| Formula | Symmetry | Theory | Remark | Formation energy from the elements [eV atom⁻¹] | experiment |
|---|---|---|---|---|---|
| YPtP | No. 187 | mBEEF | - | -1.49 | - |
| AgScTe2 | No. 115 | mBEEF | - | -0.81 | - |
| Hg3Sb2BrCl | P1 | rVV10 | - | -0.29 | - |
| K4BeP2 | No. 166 | DFT-PBEsol | - | -0.37 | - |
| SnPbW2S8 | P1 | hybrid DFT (HSE06) | doubtful: it includes the strain energy of another functional's geometry | -0.21 | - |
| RuRh2Al3 | No. 123 | PET-OMat-S (machine-learned potential) | - | -0.97 | - |
| In2Al4N5P | No. 156 | PET-OMat-S (machine-learned potential) | - | -0.69 | - |
| Y2Pd4AlGa3 | Amm2 | optB86b-vdW | doubtful: it includes the strain energy of another functional's geometry | -0.80 | - |
| ordered ZnS0.25Te0.75 | No. 25 | SevenNet-0 (machine-learned potential) | - | -0.53 | - |
| In6PAs3Sb2 | No. 115 | DFT-PBEsol | - | -0.13 | - |
| YZr2Cu | No. 99 | DFT (r2SCAN) | - | -0.06 | - |
| SnTaNbS6 | Cm | DFT-PBEsol | - | -0.71 | - |
| BaO4Br2 | No. 68 | vdW-DF-C09 | - | -1.10 | - |
| SrAgP | No. 187 | DFT (r2SCAN) | - | -0.84 | - |
| Sc4NiIr3 | No. 139 | PET-OMat-S (machine-learned potential) | - | -0.90 | - |
| BaRuTe | P-6m2 | r2SCAN+rVV10 | doubtful: it includes the strain energy of another functional's geometry | -0.51 | - |
| ordered Hf0.5Ti1.5Zr2N | No. 69 | optB86b-vdW | doubtful: it includes the strain energy of another functional's geometry | -0.79 | - |
| SrCoIn2 | No. 63 | rev-vdW-DF2 | doubtful: it includes the strain energy of another functional's geometry | -0.18 | - |
| TaWPt6 | P-6m2 | PET-OMat-S (machine-learned potential) | - | -0.46 | - |
| TiIrAl5 | No. 123 | DFT (LDA) | - | -0.55 | - |
| MgCd3Zn2Se6 | P3m1 | PET-OMat-S (machine-learned potential) | - | -0.74 | - |
| ordered Sr1.5Ca0.5Bi3 | No. 5 | DFT (r2SCAN) | - | -0.80 | - |
| ordered Zr0.5Ti0.5Si | No. 11 | DFT (r2SCAN) | - | -0.86 | - |
| AuSi | No. 62 | DFT-PBEsol | - | 0.04 | - |
| Hf2Ti2C3 | No. 139 | hybrid DFT (HSE06) | doubtful: it includes the strain energy of another functional's geometry | -0.83 | - |
| HfGe | No. 194 | DFT-PBEsol | - | -0.65 | - |
| WAg2Cu | P4/mmm | PET-OMat-S (machine-learned potential) | - | 0.42 | - |
| CsRbGeBr2Cl2 | No. 107 | DFT (LDA) | - | -1.60 | - |
| Cu2ZnSnSeTe3 | No. 8 | MACE-MPA-0 (machine-learned potential) | - | -0.28 | - |
| Ta3Rh | No. 223 | optB88-vdW | - | -0.31 | - |
| Cu2HfSe3 | P21/m | optPBE-vdW | doubtful: it includes the strain energy of another functional's geometry | -0.68 | - |
| vanadium monoboride | No. 141 | rSCAN | - | -0.90 | VB (Cmcm): formation enthalpy = -33.1 kcal/mol (298 K) |